We ran PBEsol on Sr15Cu8MgIr8O48 (space group P1) and found that its density ρ is 7.12 g/cm^3, its formation energy with respect to competing phases is 47 meV per atom and its DOS(E_F) is 0.17 per eV per atom.

When Y5Nb2O12 (space group C2/m) is calculated with r2SCAN, the density ρ is 5.35 g/cm^3, the formation energy with respect to competing phases is 17 meV per atom and the cohesive energy E_c is 7.14 eV atom⁻¹.

We ran r2SCAN on CaTi₂SnO₆ (space group #26) and found that its density ρ is 4.87 g/cm^3, its formation energy with respect to competing phases is 72 meV per atom and its cohesive energy E_c is 6.11 eV atom⁻¹.

We ran r2SCAN+U+rVV10 on CuVO₄ (space group #74) and found that its density ρ is 4.65 g/cm^3 and its formation energy with respect to competing phases is 130 meV per atom.

We ran r2SCAN on SrCaAl4O8 (space group P21) and found that its density ρ is 3.23 g/cm^3, its formation energy with respect to competing phases is 13 meV per atom and its cohesive energy E_c is 6.24 eV atom⁻¹.

We ran r2SCAN+rVV10 on Sr₃Zn₂Bi₄ (space group #12) and found that its density ρ is 7.26 g/cm^3, its formation energy with respect to competing phases is 25 meV per atom, its cohesive energy E_c is 2.86 eV atom⁻¹ and its DOS(E_F) is 0.17 per eV per atom.

We ran r2SCAN on Na2UW2O10 (space group P-1) and found that its density ρ is 6.60 g/cm^3, its formation energy with respect to competing phases is -16 meV per atom and its cohesive energy E_c is 6.08 eV atom⁻¹.

We ran r2SCAN on CdSe₂O₅ (space group #15) and found that its density ρ is 4.79 g/cm^3, its formation energy with respect to competing phases is -9 meV per atom and its cohesive energy E_c is 3.50 eV atom⁻¹.

We ran r2SCAN on Sc2PtGe (space group P21/m) and found that its density ρ is 7.78 g/cm^3, its formation energy with respect to competing phases is -25 meV per atom, its cohesive energy E_c is 5.55 eV atom⁻¹ and its DOS(E_F) is 0.12 per eV per atom.

When Co2TiGa (space group Fm-3m) is calculated with r2SCAN, the density ρ is 7.94 g/cm^3, the formation energy with respect to competing phases is -77 meV per atom, the cohesive energy E_c is 4.75 eV atom⁻¹ and the DOS(E_F) is 0.26 per eV per atom.

When Nb₆RuZn (space group #200) is calculated with r2SCAN, the density ρ is 8.84 g/cm^3, the formation energy with respect to competing phases is 12 meV per atom, the cohesive energy E_c is 5.96 eV atom⁻¹ and the DOS(E_F) is 0.56 per eV per atom.

We ran r2SCAN0 on Y₈NiAl₇O₂₄ (space group #2) and found that its density ρ is 5.54 g/cm^3 and its formation energy with respect to competing phases is 16 meV per atom.

When Ag2BeSnS4 (space group I-42m) is calculated with r2SCAN+rVV10, the density ρ is 4.70 g/cm^3, the formation energy with respect to competing phases is 51 meV per atom and the cohesive energy E_c is 3.76 eV atom⁻¹.

When Ba₃Sb₂S₇ (space group #15) is calculated with r2SCAN+rVV10, the density ρ is 4.21 g/cm^3, the formation energy with respect to competing phases is -18 meV per atom and the cohesive energy E_c is 4.28 eV atom⁻¹.

When CoIn₁₂V₃O₂₈ (space group #44) is calculated with r2SCAN, the density ρ is 6.48 g/cm^3, the formation energy with respect to competing phases is 77 meV per atom and the cohesive energy E_c is 4.77 eV atom⁻¹.

We ran r2SCAN on VMo₂O₆ (space group #136) and found that its density ρ is 5.89 g/cm^3, its formation energy with respect to competing phases is 29 meV per atom, its cohesive energy E_c is 5.93 eV atom⁻¹ and its DOS(E_F) is 0.31 per eV per atom.

We ran r2SCAN+rVV10 on In₂SnSe (space group #122) and found that its density ρ is 5.45 g/cm^3, its formation energy with respect to competing phases is 54 meV per atom and its cohesive energy E_c is 3.15 eV atom⁻¹.

When Hf₃B₃C (space group #63) is calculated with r2SCAN, the density ρ is 11.90 g/cm^3, the formation energy with respect to competing phases is 38 meV per atom, the cohesive energy E_c is 7.45 eV atom⁻¹ and the DOS(E_F) is 0.25 per eV per atom.

When Mn₅Fe₄O₁₂ (space group #2) is calculated with r2SCAN+U, the density ρ is 4.90 g/cm^3 and the formation energy with respect to competing phases is 8 meV per atom.

We ran r2SCAN on Y₂Zr₂N₃ (space group #8) and found that its density ρ is 6.23 g/cm^3, its formation energy with respect to competing phases is 64 meV per atom, its cohesive energy E_c is 6.51 eV atom⁻¹ and its DOS(E_F) is 0.34 per eV per atom.

We ran r2SCAN+rVV10 on disodium tin hexahydroxide (Na₂Sn(OH)₆) (space group #148) and found that its density ρ is 3.19 g/cm^3, its formation energy with respect to competing phases is 8 meV per atom and its cohesive energy E_c is 3.91 eV atom⁻¹. In the lab, it shows a density of 3.03 g/cm³ (given as specific gravity).

When BaMn₈O₁₆ (space group #13) is calculated with r2SCAN+U, the density ρ is 4.93 g/cm^3 and the formation energy with respect to competing phases is -15 meV per atom. Measurements on BaMn8O16 (hollandite, C2/m) find a density of 4.95 g/cm³.

We ran r2SCAN+rVV10 on orthorhombic Cu2GeSe3 (space group Imm2) and found that its density ρ is 5.68 g/cm^3, its formation energy with respect to competing phases is 13 meV per atom, its cohesive energy E_c is 3.69 eV atom⁻¹ and its DOS(E_F) is 0.11 per eV per atom. Experiment gives it a density of 5.65 g/cm³.

We ran r2SCAN+rVV10 on Mg₂CdS₃ (space group #9) and found that its density ρ is 3.07 g/cm^3, its formation energy with respect to competing phases is 37 meV per atom and its cohesive energy E_c is 3.72 eV atom⁻¹.